Calculated properties

When an O atom (bonded to 1 In and 2 Zn; to 1 In, 1 Ga and 2 Zn without the defect; 3.49 Å from the defect) at interstitial H (charge +1; as a hydroxyl; nearest metals Ga at 2.4 Å, Zn at 2.6 Å, Ga at 2.6 Å, Ga at 3.1 Å and Zn at 3.1 Å) in InGaZnO4 with an amorphous structure is calculated with HSE06 on r2SCAN geometries (remark: such values missed their lab check; a learned potential made the glass; the sign means little, as η is near 1), the quadrupole coupling C_Q of ¹⁷O is 2.72 MHz.
We ran LAK on r2SCAN geometries on an O atom (bonded to 1 Ga and 3 Zn; 3.43 Å from the defect) at an O vacancy (charge 0; the missing O was bonded to 1 In, 1 Ga and 2 Zn; nearest metals Ga at 1.6 Å, Zn at 1.7 Å, In at 2.4 Å, Zn at 2.6 Å and Zn at 3.3 Å) in amorphous In-Ga-Zn oxide (In:Ga:Zn = 1:1:4) (remark: such values missed their lab check; a learned potential made the glass) and found that its quadrupole coupling C_Q of ¹⁷O is 2.44 MHz.
When an O atom (bonded to 3 Ga at 1.83 to 2.03 Å) in amorphous multicomponent oxide with In, Ga and Zn cations in a mole ratio of 1:2:1 (defect-free, quenched sample 2) is calculated with r2SCAN with semicore states (remark: such values missed their lab check; a learned potential made the glass), the quadrupole coupling C_Q of ¹⁷O is 5.23 MHz.
When an O atom (neighbours Ga at 1.92 Å (which has 5 O), In at 2.15 Å (4 O), In at 2.16 Å (6 O), In at 2.31 Å (6 O); 2.29 Å from the defect) at an O vacancy holding one H (charge +1; as H on metal; the missing O was bonded to 3 In; nearest metals In at 1.9 Å, In at 2.2 Å, In at 2.8 Å, In at 3.3 Å and In at 3.6 Å) in amorphous In-Ga-Zn oxide (In:Ga:Zn = 10:1:1) is calculated with LAK on r2SCAN geometries (remark: such values missed their lab check; a learned potential made the glass), the quadrupole coupling C_Q of ¹⁷O is -1.32 MHz and the field-gradient asymmetry η is 0.49.
When an O atom (bonded to 2 In and 1 Ga; 3.78 Å from the defect) at an O vacancy holding one H (charge +1; as H on metal; the missing O was bonded to 2 In and 1 Ga; nearest metals Ga at 1.9 Å, In at 2.2 Å, In at 2.4 Å, Ga at 3.0 Å and Ga at 3.4 Å) in amorphous oxide of In and Ga in the atomic ratio 1:2 is calculated with DFT (r2SCAN) (remark: such values missed their lab check; a learned potential made the glass), the quadrupole coupling C_Q of ¹⁷O is 4.28 MHz and the field-gradient asymmetry η is 0.45.
When an O atom (bonded to 3 Ga; 2.77 Å from the defect) at an O vacancy holding one H (charge +1; as H on metal; the missing O was bonded to 1 In and 2 Ga; nearest metals Ga at 1.9 Å, In at 2.5 Å, Ga at 2.9 Å, Ga at 2.9 Å and Ga at 3.3 Å) in amorphous multicomponent oxide with In, Ga and Zn cations in a mole ratio of 1:4:1 is calculated with LAK on r2SCAN geometries (remark: such values missed their lab check; a learned potential made the glass), the quadrupole coupling C_Q of ¹⁷O is 5.13 MHz.
When an O atom (bonded to 3 In and 1 Zn; 2.85 Å from the defect) at interstitial H (charge +1; as a hydroxyl; nearest metals Zn at 2.5 Å, Ga at 2.5 Å, In at 2.6 Å, In at 2.8 Å and In at 2.9 Å) in amorphous In-Ga-Zn oxide (In:Ga:Zn = 3:1:2) is calculated with DFT (r2SCAN) (remark: such values missed their lab check; a learned potential made the glass), the quadrupole coupling C_Q of ¹⁷O is 1.56 MHz and the field-gradient asymmetry η is 0.72.
We ran LAK on r2SCAN geometries on an O atom (bonded to 3 In and 1 Zn; to 2 In and 1 Zn without the defect; 3.68 Å from the defect) at interstitial H (charge +1; as a hydroxyl; nearest metals In at 2.6 Å, Zn at 2.6 Å, In at 2.7 Å, In at 2.9 Å and In at 3.0 Å) in amorphous oxide of In and Zn in the atomic ratio 1:1 (remark: such values missed their lab check; a learned potential made the glass; includes a lasting rearrangement of the glass) and found that its quadrupole coupling C_Q of ¹⁷O is 2.42 MHz.
We ran DFT (r2SCAN) on an O atom (bonded to 1 In, 1 Ga and 1 Zn; 2.21 Å from the defect) at interstitial H (charge +1; as a hydroxyl; nearest metals Ga at 2.4 Å, Zn at 2.7 Å, Zn at 2.8 Å, Zn at 2.9 Å and Ga at 3.0 Å) in amorphous In-Ga-Zn oxide (In:Ga:Zn = 3:1:1) (remark: such values missed their lab check; a learned potential made the glass) and found that its quadrupole coupling C_Q of ¹⁷O is 4.23 MHz and its field-gradient asymmetry η is 0.63.
We ran HSE06 on r2SCAN geometries on an O atom (bonded to 1 In and 2 Ga; 2.62 Å from the defect) at interstitial H (charge -1; as a hydroxyl; nearest metals Zn at 2.5 Å, Ga at 2.6 Å, In at 2.8 Å, In at 2.9 Å and In at 3.0 Å) in amorphous multicomponent oxide with In, Ga and Zn cations in a mole ratio of 2:3:1 (remark: such values missed their lab check; a learned potential made the glass; metals trap two of the electrons, and in HSE06 such forms are almost never as stable as charge +1; includes a lasting rearrangement of the glass) and found that its quadrupole coupling C_Q of ¹⁷O is 5.07 MHz.
When an O atom (bonded to 3 In; 3.36 Å from the defect) at interstitial H (charge +1; as a hydroxyl; nearest metals In at 2.6 Å, Ga at 2.6 Å, In at 2.6 Å, Ga at 2.6 Å and In at 2.9 Å) in amorphous multicomponent oxide with In, Ga and Zn cations in a mole ratio of 2:1:1 is calculated with LAK on r2SCAN geometries (remark: such values missed their lab check; a learned potential made the glass; includes a lasting rearrangement of the glass), the quadrupole coupling C_Q of ¹⁷O is 5.45 MHz.
We ran DFT (r2SCAN) on an O atom (bonded to 1 In, 1 Ga and 1 Zn; 2.55 Å from the defect) at an O vacancy (charge +2; the missing O was bonded to 1 In, 1 Ga and 1 Zn; nearest metals Zn at 2.0 Å, Ga at 2.5 Å, In at 2.5 Å, Zn at 3.2 Å and Ga at 3.6 Å) in amorphous multicomponent oxide with In, Ga and Zn cations in a mole ratio of 4:2:3 (remark: such values missed their lab check; a learned potential made the glass) and found that its quadrupole coupling C_Q of ¹⁷O is 5.40 MHz and its field-gradient asymmetry η is 0.41.
When an O atom (bonded to 1 Ga and 2 Zn; 1.91 Å from the defect) at interstitial H (charge -1; as a hydroxyl; nearest metals Zn at 2.3 Å, In at 2.5 Å, In at 2.8 Å, Zn at 2.8 Å and Ga at 3.1 Å) in amorphous multicomponent oxide with In, Ga and Zn cations in a mole ratio of 1:1:2 is calculated with LAK on r2SCAN geometries (remark: such values missed their lab check; a learned potential made the glass; it may ionize in a larger cell; metals trap two of the electrons, and in HSE06 such forms are almost never as stable as charge +1; includes a lasting rearrangement of the glass), the quadrupole coupling C_Q of ¹⁷O is 3.25 MHz.
We ran HSE06 on r2SCAN geometries on an O atom (bonded to 3 In at 2.05 to 2.13 Å) in amorphous oxide of In and Ga in the atomic ratio 3:1 (defect-free, quenched sample 2) (remark: such values missed their lab check; a learned potential made the glass) and found that its quadrupole coupling C_Q of ¹⁷O is 2.47 MHz.
When an O atom (bonded to 1 In and 2 Ga; to 1 In, 2 Ga and 1 Zn without the defect; 2.74 Å from the defect) at interstitial H (charge -1; as H on metal; nearest metals Ga at 1.6 Å, Ga at 2.4 Å, Zn at 2.4 Å, Ga at 2.8 Å and Zn at 2.9 Å) in amorphous In-Ga-Zn oxide (In:Ga:Zn = 1:3:2) is calculated with LAK on r2SCAN geometries (remark: such values missed their lab check; a learned potential made the glass; usually not the lowest form at this charge; includes a lasting rearrangement of the glass), the quadrupole coupling C_Q of ¹⁷O is 4.10 MHz.
When an O atom (neighbours In at 2.10 Å (which has 5 O), Zn at 2.14 Å (4 O), In at 2.16 Å (5 O), In at 2.20 Å (6 O); 2.87 Å from the defect) at an O vacancy holding one H (charge +1; as H on metal; the missing O was bonded to 2 In and 2 Zn; nearest metals In at 2.1 Å, Zn at 2.2 Å, In at 2.5 Å, Zn at 2.7 Å and Zn at 2.7 Å) in amorphous oxide of In and Zn in the atomic ratio 1:3 is calculated with LAK on r2SCAN geometries (remark: such values missed their lab check; a learned potential made the glass), the quadrupole coupling C_Q of ¹⁷O is 3.02 MHz and the field-gradient asymmetry η is 0.62.